Calculated properties

Compound  Symmetry  System  Functional  Remark  Electric dipole moment of one repeat length of step (positive for work function change ΔΦ < 0) [D]
RuAl  Pm-3m  step along [011] on the Al-ended (100) surface, unreconstructed, one layer high, from the vicinal (3 -1 1) surface with terraces 6.3 Å wide, third lowest-energy edge termination in PBEsol at midway chemical potentials, whose least coordinated atom is Al with 7 neighbours, with 1 fewer Al atom per period than the crystal and its terraces would have  r2SCAN+rVV10 on rescaled PBEsol geometries  run without spin, though a magnetic state lies lower; such dipoles came out smaller than the few measured ones  -0.853
Al  Fm-3m  A step (close-packed, with a square microfacet) on the (111) surface, unreconstructed, one layer high, from the vicinal (223) surface with terraces 11.5 Å wide  PBEsol  such dipoles came out smaller than the few measured ones  -0.062
NiAl  Pm3̄m  [11̄0]-oriented step edge on the (110) face, unreconstructed single-layer step, vicinal (2 2 1̄) surface, terrace width 5.7 Å, most stable edge termination in PBEsol at mid-range chemical potentials, lowest-coordinated atom 7-fold Al, excess of 0.5 Al atoms per period relative to bulk plus terraces  LDA on rescaled PBEsol geometries  such dipoles came out smaller than the few measured ones  0.227
CoSi₂  -  B step edge (close-packed, triangular microfacet) on the (111) face, CaF2-type, no reconstruction, vicinal (553) with 14.1 Å wide terraces ending in a complete Si-Co-Si trilayer, step one trilayer high, 2nd-lowest-energy edge (PBEsol, mid-range μ), minimum edge CN = 4 on Si, +1 Si per period vs. bulk plus terraces  RPBE on rescaled PBEsol geometries  rough, as it depends on the slab's thickness; such dipoles came out smaller than the few measured ones  0.001
Ta  Im3̄m  [11̄1]-oriented step edge on the (110) face, unreconstructed, monatomic step, from vicinal (6 5 1̄), terrace width 14.7 Å  r2SCAN+rVV10 on rescaled PBEsol geometries  run without spin, though a magnetic state lies lower; such dipoles came out smaller than the few measured ones  0.406
Rh  Fm3̄m  close-packed ledge of type A, with a fourfold microfacet, on (111)-oriented surfaces, unreconstructed, monatomic step, from vicinal (335), terrace width 8.5 Å  LDA on rescaled PBEsol geometries  such dipoles came out smaller than the few measured ones  0.142
TiN  Fm3̄m  [011]-oriented step edge on the (100) face, unreconstructed single-layer step, vicinal (7 1̄ 1) surface, terrace width 10.4 Å, most stable edge termination in PBEsol at mid-range chemical potentials, lowest-coordinated atom 3-fold N, excess of 0.5 N atoms per period relative to bulk plus terraces  LDA on rescaled PBEsol geometries  such dipoles came out smaller than the few measured ones  -0.584
Ru  P6₃/mmc  densely packed steps that alternate between A and B on the (0001) facet, non-reconstructed (011̄4) vicinal with single-height steps separating terraces of width 4.7 Å, per-step average over the alternating pair  r2SCAN+rVV10 on rescaled PBEsol geometries  such dipoles came out smaller than the few measured ones  0.191
Ir  Fm3̄m  loosely packed step along the [112̄] direction on the (111) facet, unreconstructed, monatomic step, from vicinal (132), terrace width 5.4 Å  PBEsol  such dipoles came out smaller than the few measured ones  0.349
WSi₂  -  [11̄0]-oriented step edge on the (110) face, C11b structure, unreconstructed, one layer high, from the vicinal (2 2 -1) surface with terraces 15.6 Å wide, third lowest-energy edge termination in PBEsol at midway chemical potentials, whose least coordinated atom is W with 5 neighbours, with 1 fewer Si atom per period than the crystal and its terraces would have  RPBE on rescaled PBEsol geometries  such dipoles came out smaller than the few measured ones  0.416
Cu  Fm3̄m  close-packed ledge of type A, with a fourfold microfacet, on (111)-oriented surfaces, unreconstructed, monatomic step, from vicinal (557), terrace width 12.4 Å  r2SCAN+rVV10 on rescaled PBEsol geometries  such dipoles came out smaller than the few measured ones  0.136
MoSi₂  -  [11̄0]-oriented step edge on the (110) face, C11b structure, unreconstructed, one layer high, from the vicinal (2 2 -1) surface with terraces 15.6 Å wide, third lowest-energy edge termination in PBEsol at midway chemical potentials, whose least coordinated atom is Mo with 5 neighbours, with 1 fewer Si atom per period than the crystal and its terraces would have  PBEsol  such dipoles came out smaller than the few measured ones  0.556